First-principles data

low-density a-InGaZnO₄ (ρ = 5.24 g/cm³), In atom (neighbours O at 2.07, 2.09, 2.20, 2.22 and 2.32 Å; nearest metal Zn at 2.82 Å; 5.71 Å from the defect) at an O vacancy holding one H (charge 0; as H on metal; the missing O was bonded to 1 In, 1 Ga and 1 Zn; nearest metals Zn at 2.1 Å, Ga at 2.2 Å, In at 2.3 Å, Zn at 2.8 Å and In at 3.0 Å) by HSE06 on r2SCAN geometries (remark: not checked against measurements; a learned potential made the glass; this method's Ga and In couplings were 30 to 70% too small in two measured radicals; the isotropic part lacks core polarization; this form is never the stable one in HSE06) -> ¹¹⁵In Fermi contact hyperfine coupling 51.2 MHz, ¹¹⁵In hyperfine coupling tensor principal component (smallest in magnitude) 50.6 MHz, middle eigenvalue of the In-115 hyperfine matrix (ordered by magnitude) 50.8 MHz, ¹¹⁵In hyperfine coupling tensor principal component (largest in magnitude) 52.1 MHz